Calculated properties

When an O atom (bonded to 1 In and 2 Zn; 3.08 Å from the defect) at an O vacancy holding one H (charge -1; as H on metal; the missing O was bonded to 1 In, 2 Ga and 1 Zn; nearest metals Ga at 1.8 Å, In at 2.5 Å, Ga at 2.5 Å, Zn at 2.7 Å and Zn at 2.9 Å) in reduced-density amorphous InGaZnO4 (ρ = 5.53 g cm⁻³) is calculated with LAK on r²SCAN geometries (remark: such values missed their lab check; a learned potential made the glass; it may ionize in a larger cell; metals trap two of the electrons, and in HSE06 such forms are almost never as stable as charge +1; includes a lasting rearrangement of the glass), the ¹⁷O C_Q is 5.00 MHz.